First-principles data

We ran rev-vdW-DF2 on the band of the Hf-F stretch of F bonded to Hf (mixed with the antisymmetric Hf-O stretch of O bonded to three Hf; one mode per cell) on amorphous HfO$_{2}$ with 6.7 F atoms/nm² (1.2 nm² cell) (remark: not checked against measurements; one small patch, and a learned potential made the glass) and found that its infrared intensity (per cell, field normal to the surface) is 140 km/mol.
We ran transition-state theory on ωB97M-V//r²SCAN+rVV10 on the reaction [C4H9O3P]H* + Hf(OtBu)4 → [C4H9O3P]Hf(OtBu)3* + tBuOH (Hf(OtBu)4 = tetrakis(tert-butoxo)hafnium) at a full inhibitor layer of butylphosphonic acid (bound by BuPO3H2 + OH* → PC4H10O3* + H2O; 3.4 per nm²) on amorphous SiO2 with 4.1 OH per nm² (1.45 nm² cell, gas at 10 Pa) (remark: not checked against measurements; a chelated product may be lower; crowded by its periodic images; from a constrained structure, not a true saddle; one patch of a glass that a learned potential made; the slab has a lower form; the top may be a constrained point on the way into the layer; with estimated vibrations) and found that its log10 of the net rate per site in s⁻¹, ignoring competing reactions (150 °C) is 1.8, its log10 of the net rate per site in s⁻¹, ignoring competing reactions (250 °C) is -0.2 and its log10 of the net rate per site in s⁻¹, ignoring competing reactions (350 °C) is -1.5.
When the surface reaction CH$_{3}$C(O)$_{2}$CHC(CH$_{2}$)O_ads → CH$_{3}$C(O)$_{2}$CHC(CH)O_ads + H_ads on single-crystal Ru(10$\bar{1}$1) is calculated with r²SCAN+rVV10//rev-vdW-DF2 (remark: the same calculation in rev-vdW-DF2 missed its lab check), the activation barrier from the adsorbed reactant is 0.88 eV.
We ran HSE06 on r²SCAN geometries on an O atom (bonded to 3 Ga; 3.14 Å from the defect) at an O vacancy (charge +2; the missing O was bonded to 3 Ga and 1 Zn; nearest metals Ga at 2.1 Å, Zn at 2.3 Å, Ga at 2.4 Å, Ga at 2.4 Å and Ga at 3.1 Å) in low-density a-InGaZnO$_{4}$ model with ρ = 5.53 g·cm⁻³ (remark: such values missed their lab check; a learned potential made the glass) and found that its quadrupole coupling C_Q of ¹⁷O is 5.76 MHz.
When the gas-phase reaction RuCp2 + HF → RuCpF + CpH is calculated with ωB97M-V//PBE0-D3(BJ) (remark: not checked against measurements; the saddle lies below the separated products; the barrier from the reactants' complex may be much higher), the activation enthalpy at 298 K (one step, from separated reactants) is 183.7 kJ/mol, the Gibbs energy of activation at 298 K and 1 bar (one step, from separated reactants) is 216 kJ/mol, the Gibbs energy of activation at 500 K and 1 bar (one step, from separated reactants) is 239 kJ/mol and the Gibbs energy of activation at 700 K and 1 bar (one step, from separated reactants) is 263 kJ/mol.
When an O atom (bonded to 3 In; to 3 In and 1 Zn without the defect; 2.38 Å from the defect) at interstitial H (charge -1; as a hydroxyl; nearest metals Zn at 2.5 Å, Zn at 2.5 Å, Zn at 2.6 Å, Zn at 2.6 Å and In at 2.7 Å) in amorphous InZnO_x (In/Zn = 1/2) is calculated with HSE06 on r²SCAN geometries (remark: such values missed their lab check; a learned potential made the glass; it may ionize in a larger cell; metals trap two of the electrons, and in HSE06 such forms are almost never as stable as charge +1), the quadrupole coupling C_Q of ¹⁷O is 3.46 MHz.
We ran LAK on r²SCAN geometries on an O atom (bonded to 2 Ga and 1 Zn; 3.02 Å from the defect) at an O vacancy holding one H (charge +1; as H on metal; the missing O was bonded to 3 Ga; nearest metals Ga at 1.9 Å, Ga at 2.4 Å, Ga at 2.6 Å, Ga at 3.0 Å and Zn at 3.3 Å) in amorphous Ga-Zn oxide (Ga:Zn = 2:1) (remark: such values missed their lab check; a learned potential made the glass; includes a lasting rearrangement of the glass) and found that its quadrupole coupling C_Q of ¹⁷O is -4.90 MHz.
When Hf2Ga (I4/mcm) (r2SCAN structure) is calculated with HSE06 + Boltzmann transport with a constant mean free path (remark: the same calculation in r2SCAN missed its lab check), the ordinary weak-field Hall coefficient at 295 K (negative if electron-like) (field along a) is 0.626 ×10⁻¹⁰ m³/C, the ordinary weak-field Hall coefficient at 295 K (negative if electron-like) (field along c) is 7.06 ×10⁻¹⁰ m³/C and the ordinary weak-field Hall coefficient at 295 K (negative if electron-like) (averaged over directions) is 2.77 ×10⁻¹⁰ m³/C.
We ran DD-r²SCAN on $\mathrm{Pb_{Si}}$ in β-trisilicon tetranitride (net spin 1 μB at charge -1 and 0 μB at charge -2) (remark: one charge is never the lowest (negative U); it has rearranged away from the named sites) and found that its transition level above valence band (-1/-2) is 3.05 eV and its transition level below conduction band (-1/-2) is 3.90 eV.
When a Ga atom (bonded to 4 O; 2.32 Å from the defect) at interstitial H (charge +1; as a hydroxyl; nearest metals Ga at 2.3 Å, Ga at 2.5 Å, Ga at 2.6 Å, In at 2.7 Å and In at 3.5 Å) in amorphous phase of In-Ga-Zn-O with 2:2:1 cation stoichiometry is calculated with HSE06 on r²SCAN geometries (remark: such values missed their lab check; a learned potential made the glass; includes a lasting rearrangement of the glass), the quadrupole coupling C_Q of ⁷¹Ga is 14.9 MHz.
When an isolated pair of neutral C and Mo atoms (lowest electronic state found, relative to the separate atoms) is calculated with scalar-relativistic r²SCAN (remark: not checked against measurements), the interaction energy (0.125 Å apart) is 11572.5 eV, the interaction energy (0.15 Å apart) is 8360.4 eV, the interaction energy (0.2 Å apart) is 4906.2 eV, the interaction energy (0.25 Å apart) is 3162.2 eV, the interaction energy (0.3 Å apart) is 2095.1 eV and the interaction energy (0.35 Å apart) is 1427.2 eV.
We ran transition-state theory on rev-vdW-DF2//r²SCAN+rVV10 on the reaction InMe3 → InMe2* + Me* (InMe3 = trimethylindium) at a full inhibitor layer of (dimethylamino)trimethylsilane (bound by SiMe3(NMe2) → SiC5H14N* + ½ H2; 2.0 per nm²), less one molecule per cell, on pristine Mo(110) (1.54 nm² cell, gas at 10 Pa) (remark: not checked against measurements; an upper limit; other bonds change too; with estimated vibrations) and found that its log10 of the net rate per site in s⁻¹, ignoring competing reactions (150 °C) is 4.3, its log10 of the net rate per site in s⁻¹, ignoring competing reactions (250 °C) is 4.3 and its log10 of the net rate per site in s⁻¹, ignoring competing reactions (350 °C) is 4.2.